First-principles data

Compound & Symmetry & System & Theory & Remark & Result \\
\hline
A15 PtV$_{3}$ & - & Fe replacing Pt, 1 in every 8 substituted & HSE06 & doubtful: it includes the strain energy of another functional's geometry & substitution energy 2.40 eV \\
Pb$_{4}$Rh$_{4}$Ti$_{3}$HfLi$_{4}$ & P$\bar{4}$3m & - & PBEsol & - & incompressibility 129 GPa \\
InAgTeS & I2$_{1}$2$_{1}$2$_{1}$ & - & PET-MAD-S 1.6 (machine-learned potential) & - & highest phonon frequency at q = 0 for the cell used in the calculation 286.8 1/cm; ΔE$_{mix}$ vs. I$\bar{4}$2d AgInTe$_{2}$ and I$\bar{4}$2d AgInS$_{2}$ 24.40 meV/atom \\
MnAl5 & P-62m & - & PET-OMat-S (machine-learned potential) & without LO-TO splitting & top zone-centre optical mode 414 1/cm \\
NbAgCs$_{2}$Se$_{4}$ & Fddd & Sn replacing Nb, 1 in every 4 substituted & r2SCAN & - & substitution energy 3.10 eV \\
GaIn$_{3}$Se$_{4}$ & Cm & - & r²SCAN+rVV10 & - & directional harmonic mean hole mass ⟨1/m$_{h}$*⟩⁻¹ 0.235 m_0 \\
Pd$_{7}$ScGe$_{2}$ & - & thin film exposing the (100) face, ~8 Å thick, indexed on the ordered crystal's axes & BEEF-vdW & - & DOS within ~0.2 eV of E$_{F}$ 0.399 states/eV per atom \\
monoclinic WO3 & P21/c & Y substituting for W (site 2 of 2), 1 in 8 & PBEsol & - & net spin magnetic moment per cell 3 Bohr magnetons; maximum atom-resolved spin moment 0.397 Bohr magnetons \\